First-principles data

cubic SrF2 (110) deposited on fcc Ag (110) | r2SCAN+rVV10 (remark: this method missed its lab check) | film k-value (static, out-of-plane) 6.40
hexagonal AlN (11-20) deposited on fcc Pd (111) | r2SCAN+rVV10 (remark: this method missed its lab check) | film k-value (static, out-of-plane) 7.86
cubic HfO2 (111) (distorted by relaxation) deposited on hexagonal Ru (0001) | r2SCAN+rVV10 (remark: it rests on a soft mode; this method missed its lab check) | film k-value (static, out-of-plane) 37.5
C2/m Al2O3(100) on Im-3m Nb(110) | r2SCAN+rVV10 (remark: this method missed its lab check) | film k-value (static, out-of-plane) 8.10
Fm-3m SrF2(110) on monolayer WSe2 | r2SCAN+rVV10 (remark: this method missed its lab check) | film k-value (static, out-of-plane) 6.40
monoclinic HfZrO4 (001) deposited on bcc Nb (100) | r2SCAN+rVV10 (remark: this method missed its lab check) | film k-value (static, out-of-plane) 19.9
trigonal Mg(OH)2 (0001) deposited on hexagonal Co (0001) | r2SCAN+rVV10 (remark: this method missed its lab check) | film k-value (static, out-of-plane) 4.05
ferroelectric orthorhombic ZrO2 (100) deposited on bcc Nb (100) | r2SCAN+rVV10 (remark: this method missed its lab check) | film k-value (static, out-of-plane) 20.9